{"formula": "K2NaAcCl6", "sg": "P21/c", "xc": "r²SCAN+rVV10", "field gradient Vzz (K) [×10²¹ V/m²]": -1.03, "field gradient's asymmetry (K)": 0.79, "quadrupole coupling size (K) [MHz]": 1.51, "highest NQR line (K) [MHz]": 0.827, "field gradient Vzz (Na) [×10²¹ V/m²]": 0.167, "field gradient's asymmetry (Na)": 0.35}